r2SCAN molecular dynamics gives a recoiling P atom in GaP (space group F-43m) (bonded to 4 Ga, 144-atom cell at 0 K, kicked about 3° off [110], 33° from pointing at a bonded neighbour, on a line that passes 0.2 Å from the P atom 3.9 Å ahead, one trajectory after a recoil of 15.7 eV) a number of gallium vacancies remaining of 0.00, a number of phosphorus vacancies remaining of 0.00, a final count of defect atoms (interstitials + shifted atoms + antisites) of 2, a number of same-species replacements of 0.00 and a final PKA displacement of 2.2 Å.